The (11-20) face of rhombohedral potassium hexafluoroiridate(V) [R-3m] (7.6 Å thick film) was studied in r²SCAN+rVV10, where its electron affinity equals 6.88 eV.
monoclinic WCa2O5(001) [C2] (5.4 Å thick film) was studied in BLYP, where its electron affinity equals 1.43 eV.
Within DFT-LDA, monoclinic SnPb3Se2Te2(010) [Cm] (4.4 Å thick film) is found to have an electron affinity of 3.78 eV.
The (110) surface of BaCuAs [I41md] (9.4 Å film) was studied in r2SCAN meta-GGA, where its electron affinity equals 2.59 eV.
Within DFT (PBEsol), monoclinic ordered CdS0.4Se0.6(100) [C2] (4.7 Å thick film) is found to have an electron affinity of 4.53 eV.
Within r²SCAN+D3(BJ)-ATM, a neutral S vacancy in a sheet of Hf2SnS6 (36-atom cell) (remark: doubtful) is found to have an electron affinity of 5.41 eV.
A 2D sheet of tetragonal WFeO4Cl [P4/nmm] (2-layer slab) was studied in HSE06 hybrid DFT (remark: not the ground state), where its electron affinity equals 6.11 eV.
The (311) surface of Li2O [Fm-3m] (18.0 Å film) was studied in mBEEF, where its electron affinity equals 1.52 eV.
A (110) thin film of CuLa3O6 (~10 Å thick, indexed on the ordered crystal's axes) was studied in DFT (PBEsol), where its electron affinity equals 4.47 eV.
orthorhombic InBiSe3(001) [Pnma] (13.5 Å thick film) was studied in r2SCAN meta-GGA, where its electron affinity equals 4.21 eV.
orthorhombic ordered Mg0.4Cd0.6S(010) [Imm2] (10.2 Å thick film) was studied in DFT (PBEsol), where its electron affinity equals 3.98 eV.
monoclinic Sn2Mg2GeO8(100) [C2/m] (10.0 Å thick film) was studied in r2SCAN meta-GGA, where its electron affinity equals 3.39 eV.
A neutral vacancy on the Sn sublattice (V_Sn) (next to 1 S and 3 Se) in a sheet of Sn3Se3S (28-atom supercell) was studied in HSE06 hybrid DFT (remark: doubtful), where its electron affinity equals 4.42 eV.
A sheet of Sn3GeS4Se4 was studied in HSE06 hybrid DFT, where its electron affinity equals 5.23 eV.
Within HSE06 hybrid DFT, the (001) surface of NaBH4 [P42/nmc] (11.6 Å film) is found to have an electron affinity of 0.71 eV.
monoclinic PbFrSb(110) [C2/m] (8.6 Å thick film) was studied in r²SCAN+SOC, where its electron affinity equals 3.02 eV.
A sheet of Bi2In2Sb2Te9 [Cm] (2 layers) was studied in r²SCAN+D3(BJ) (remark: doubtful), where its electron affinity equals 4.88 eV.
tetragonal Cd2OS(110) [I-42d] (5.8 Å thick film) was studied in vdW-DF3-opt1, where its electron affinity equals 4.71 eV.
Within HSE06 hybrid DFT, a neutral Se-on-S antisite (Se_S) (next to 2 Hf and 1 Ti) in a sheet of TiHf2S4Se2 (27-atom supercell) is found to have an electron affinity of 5.21 eV.
tetragonal potassium tetrahydroborate(100) (9.3 Å thick film) was studied in DFT (PBEsol), where its electron affinity equals 1.06 eV.
Within DFT-LDA, monoclinic germanium oxide(010) [Cc] (13.4 Å thick film) (remark: doubtful: the cells may differ in a second way, such as a distortion that only some of them made, so their differences needn't come from the stated change) is found to have an electron affinity of 5.41 eV.
trigonal GaCaLiF6(11-20) [P312] (7.6 Å thick film) was studied in sX-LDA, where its electron affinity equals 3.10 eV.
Within DFT-LDA, tetragonal SnPb4S5(100) [I4/m] (9.3 Å thick film) (remark: doubtful: the cells may differ in a second way, such as a distortion that only some of them made, so their differences needn't come from the stated change) is found to have an electron affinity of 3.85 eV.
A 2D sheet of SnHfS4 was studied in HISS, where its electron affinity equals 5.44 eV.